Computed values

Si3H8* → SiH3SiH2SiH2* + H* on the Si/Ti-terminated C54-TiSi2(131) surface (lattice parameters a < b < c) by r²SCAN+rVV10//rev-vdW-DF2 (remark: not checked against measurements; a bond is so stretched that an adsorbate may be little more than its pieces) -> reaction energy with each species adsorbed separately -0.50 eV
the reaction Al(CH3CH(CH2)CH3)2(Cp)* → Al(CH3CH(CH2)CH3)2* + (Cp)* on Al/Ir-terminated IrAl(110) by rev-vdW-DF2 (remark: this method puts whole depositions too far uphill) -> reaction energy with each species adsorbed separately 0.00 eV
bare bixbyite In2O3(111), reaction HfCl4 → HfCl3* + Cl* (dissociative adsorption), 1.78 nm² cell by ωB97M-V//r²SCAN+rVV10 (remark: not checked against measurements) -> reaction energy at the most stable site found, from separated reactants to product -3.80 eV
surface decomposition of CH2OH* to HCHO* + H* on the Al termination of θ-CuAl2(001) by RPBE//rev-vdW-DF2 (remark: not checked against measurements) -> reaction energy with each species adsorbed separately -0.92 eV
clean W(110) surface, reaction HfCp2Cl2 → Hf(C5H5)2Cl* + Cl* (HfCp2Cl2 = dichlorobis(cyclopentadienyl)hafnium) at a full inhibitor layer of (dimethylamino)trimethylsilane (bound by SiMe3(NMe2) → SiC5H14N* + ½ H2; 2.0 per nm²), less one molecule per cell,, 1.48 nm² cell by r²SCAN+rVV10 (remark: not checked against measurements) -> final-state energy with products adsorbed, relative to reactants at infinite separation -2.15 eV
surface reaction CH3CH2I_ads → CH3CHI_ads + H_ads on single-crystal Cu(111) by optB88-vdW//rev-vdW-DF2 (remark: not checked against measurements) -> reaction energy with each species adsorbed separately 0.74 eV
adsorbed-state conversion of Ti(NH)I2 into Ti(HI)NI on (100)-oriented TiN with nitrogen/titanium surface termination by rev-vdW-DF2 (remark: this method puts whole depositions too far uphill) -> reaction energy with each species adsorbed separately 2.57 eV
amorphous Al2O3 surface with an OH density of 7.2 nm⁻², reaction O-H* + Hf(NMe2)4 → O-Hf(NMe2)3* + HNMe2 (Hf(NMe2)4 = tetrakis(dimethylamido)hafnium) at a full inhibitor layer of acetylacetone (enol) (bound by Hacac + OH* → C5H7O2* + H2O; 3.6 per nm²), less one molecule per cell,, 1.11 nm² cell by ωB97M-V//r²SCAN+rVV10 (remark: not checked against measurements; one patch of a glass that a learned potential made; the separated products may be too high; the slab has a lower form) -> reaction energy from the separated reactants to the separated products -0.61 eV
reaction HI* + O* → OH* + I* on Ru(0001) precovered with 11.8 O per nm², 1.02 nm² cell by optB88-vdW//rev-vdW-DF2 (remark: not checked against measurements) -> reaction energy with each species adsorbed separately -1.15 eV
SiH2I* dissociation to SiH2* + I* over the hexagonal MoSi2(10-11) surface with Si termination by r²SCAN+rVV10//rev-vdW-DF2 (remark: not checked against measurements; the surface itself rearranges) -> reaction energy with each species adsorbed separately -0.68 eV
IrCl(CO)2 dissociation into IrCl(CO) and CO on the Si-terminated (011) surface of IrSi (lattice axes b < a < c) by RPBE//rev-vdW-DF2 (remark: this method puts whole depositions too far uphill) -> reaction energy with each species adsorbed separately 0.40 eV
otherwise H-covered Si(001) with a (2×1) reconstruction, reaction AsH2* + H* → AsH* + H2(g) (elimination from an adsorbed fragment; the group's H leaves with the other site's H) at neighbouring atoms of two dimers in one row (Ge-AsH2 and Ge-H), 2.36 nm² cell by ωB97M-V//r²SCAN+rVV10 (remark: not checked against measurements) -> energy of reaction to the separated products 1.20 eV
amorphous SiO2 surface with an OH density of 4.1 nm⁻², reaction O-H* + Hf(OtBu)4 → O-Hf(OtBu)3* + tBuOH (Hf(OtBu)4 = tetrakis(tert-butoxo)hafnium) at a full inhibitor layer of acetic acid (bound by AcOH + OH* → C2H3O2* + H2O; 3.4 per nm²), 1.45 nm² cell by ωB97M-V//r²SCAN+rVV10 (remark: not checked against measurements; one patch of a glass that a learned potential made; the separated products may be too high; the slab has a lower form) -> reaction energy from the separated reactants to the separated products -0.84 eV
amorphous HfO2 surface with an OH density of 6.7 nm⁻², reaction O-H* + SiMe2(tBu)(NMe2) → O-SiMe2(tBu)* + HNMe2 (SiMe2(tBu)(NMe2) = (tert-butyl)(dimethylamino)dimethylsilane), 1.19 nm² cell by ωB97M-V//r²SCAN+rVV10 (remark: not checked against measurements; one patch of a glass that a learned potential made) -> final-state energy with products adsorbed, relative to reactants at infinite separation -1.44 eV, reaction energy from the separated reactants to the separated products -1.04 eV, E_des of the gaseous product 0.41 eV
reaction cyclo[C(CCH2)CCHCHCH]* → cyclo[CCCHCHCH]* + CH2C* on Si-terminated NiSi2(111) by optB88-vdW//rev-vdW-DF2 (remark: not checked against measurements) -> reaction energy with each species adsorbed separately 0.54 eV
the reaction SiHN(C(CH3)(NCH3))(CH3)* → SiN(C(CH3)(NCH3))(CH3)* + H* on Ni/Si-terminated NiSi(111) by r²SCAN+rVV10//rev-vdW-DF2 (remark: not checked against measurements; the surface itself rearranges) -> reaction energy with each species adsorbed separately -0.86 eV